| Compound | System | Method | Remark | Result |
|---|---|---|---|---|
| 4H-SiC | P_Si-Cl_C complex | HSE06 hybrid DFT | - | binding energy Eb ((Cl_C-P_Si)⁺³ from Cl_C⁺² + P_Si⁺¹, > 0 is attractive) -0.34 eV; binding energy Eb ((Cl_C-P_Si)⁺² from Cl_C⁺¹ + P_Si⁺¹, > 0 is attractive) 1.06 eV; binding energy Eb ((Cl_C-P_Si)⁺¹ from Cl_C⁰ + P_Si⁺¹, > 0 is attractive) 1.29 eV; binding energy Eb ((Cl_C-P_Si)⁰ from Cl_C⁻¹ + P_Si⁺¹, > 0 is attractive) 1.55 eV; binding energy Eb ((Cl_C-P_Si)⁻¹ from Cl_C⁻¹ + P_Si⁺¹ + e⁻, > 0 is attractive) 1.57 eV |
| m-HfO₂ | S_O-C_O complex | PBE0 | a level of C_O–S_O may be missing | binding energy Eb ((C_O-S_O)⁺² from C_O⁺² + S_O⁰, > 0 is attractive) 1.88 eV; binding energy Eb ((C_O-S_O)⁺¹ from C_O⁺¹ + S_O⁰, > 0 is attractive) 2.04 eV; binding energy Eb ((C_O-S_O)⁰ from C_O⁰ + S_O⁰, > 0 is attractive) 2.09 eV; binding energy Eb ((C_O-S_O)⁻² from C_O⁻² + S_O⁰, > 0 is attractive) 0.25 eV |